DFT results

compound & symmetry & functional & result & experiment \\
\hline
YScTa$_2$O$_8$ & C2, monoclinic & MACE-MPA-0 (machine-learned potential) & shear modulus (Hill average) 56.27 GPa; Young's modulus (Hill average) 150.7 GPa; Poisson's ratio (Hill average) 0.339; longitudinal speed of sound in a polycrystal 5.672 km/s; transverse speed of sound in a polycrystal 2.797 km/s; elastic Debye temperature 408.4 K & - \\
ordered Hf$_{0.25}$Zr$_{0.75}$O$_2$ & P1, triclinic & SevenNet-l3i5 (machine-learned potential) & shear modulus (Hill average) 83.09 GPa; Young's modulus (Hill average) 216.0 GPa; Poisson's ratio (Hill average) 0.300; longitudinal speed of sound in a polycrystal 6.617 km/s; transverse speed of sound in a polycrystal 3.539 km/s; elastic Debye temperature 512.6 K & - \\
α-Al & - & MACE-MPA-0 (machine-learned potential) & shear modulus (Hill average) 27.56 GPa; Young's modulus (Hill average) 74.33 GPa; Poisson's ratio (Hill average) 0.348; longitudinal speed of sound in a polycrystal 6.599 km/s; transverse speed of sound in a polycrystal 3.183 km/s; elastic Debye temperature 418.7 K & shear modulus = 25 GPa (fcc, 298 K), Young's modulus = 69 GPa (bulk), Poisson's ratio = 0.33 (cast), longitudinal speed of sound = 6350 m/s (ultrasonic), transverse speed of sound = 3.04 km/s (approximate), Debye temperature = 398 K (representative value) \\
ordered Ta$_{0.5}$Nb$_{0.5}$C & P$\bar{6}$m2, hexagonal & PET-OMat-S (machine-learned potential) & shear modulus (Hill average) 104.1 GPa; Young's modulus (Hill average) 276.9 GPa; elastic constant C11 434.9 GPa; elastic constant C12 180.2 GPa; elastic constant C13 155.2 GPa; elastic constant C33 613.5 GPa & - \\
Li2AgCl3 & C2/m & SevenNet-0+D3(BJ) (machine-learned potential) & shear modulus (Hill average) 16.13 GPa; Young's modulus (Hill average) 43.25 GPa; Poisson's ratio (Hill average) 0.341; longitudinal speed of sound in a polycrystal 4.359 km/s; transverse speed of sound in a polycrystal 2.141 km/s; elastic Debye temperature 273.4 K & - \\
SrPbO$_3$ & Pm$\bar{3}$m, cubic & SevenNet-0 (machine-learned potential) & shear modulus (Hill average) 59.24 GPa; Young's modulus (Hill average) 149.0 GPa; energy relative to the Cmcm structure 122.5 meV/atom; Poisson's ratio (Hill average) 0.258; longitudinal speed of sound in a polycrystal 5.017 km/s; transverse speed of sound in a polycrystal 2.866 km/s & - \\
ordered In$_{0.4}$Ga$_{0.6}$N & R3m, rhombohedral & SevenNet-l3i5+D3(BJ) (machine-learned potential) & shear modulus (Hill average) 66.08 GPa; Young's modulus (Hill average) 173.4 GPa; elastic constant C11 263.0 GPa; elastic constant C12 105.8 GPa; elastic constant C13 84.83 GPa; elastic constant C33 305.7 GPa & - \\
ZrTa & Cmmm, orthorhombic & EAM (force field) & shear modulus (Hill average) 52.24 GPa; Young's modulus (Hill average) 140.2 GPa; energy relative to the P-3m1 structure -111.1 meV/atom; Poisson's ratio (Hill average) 0.342; longitudinal speed of sound in a polycrystal 4.417 km/s; transverse speed of sound in a polycrystal 2.164 km/s & - \\